DFT results

Calculations on Ca6InGaO2 [Fm-3m] with HSE (remark: doubtful: the cell and its end members may not have kept one structure) yield an excess enthalpy over a mechanical mixture of Pm-3m Ca3InO and Pm-3m Ca3GaO of 2.335 meV/atom.